Simulation summary

Calculations on YAlN₂ [P3m1] with PBE0 yield a computed minimum direct band gap of 4.346 eV.
Calculations on HgIn₂Te₄ [P4̄2m] with HSE06 yield a mass density of 6.169 g cm⁻³, an average nearest-neighbor distance of 2.821 Å, an a-axis length of 6.273 Å, a c of 6.436 Å and a Te–neighbour distance averaged over the 3 closest atoms of 2.826 Å. When HgIn2Te4 (phase not stated) is measured, the density is 6.3 g/cm³ (defect chalcopyrite structure uncertain).
Calculations on Na₂Ni₃Se₄ [Fmmm] with r2SCAN yield a highest Γ-point phonon frequency of the simulation cell of 314.9 cm^-1.
Calculations on Ru₄NiRh₃P₄ [P4̄3m] with PBEsol yield a compression modulus of 256 GPa.
Calculations on V₂Co [I4/mcm] with vdW-DF-cx (remark: without LO-TO splitting) yield a highest optical phonon frequency at Γ of 400 cm^-1.
With MACE-MPA-0 (machine-learned potential), we obtain for ZrFeRhGa [F4̄3m] (ε_biax = +1.5% in the (001) plane) a lowest ω_opt(Γ) (< 0 if imaginary) of 146.8 cm^-1.
With mBEEF, we obtain for MgZn₅S₂Se₂Te₂ [C2] (remark: doubtful: it includes the strain energy of another functional's geometry) a heat of formation of -0.8 eV per atom.
With rVV10, we obtain for BaOCl [C2/m] a compression modulus of 37 GPa.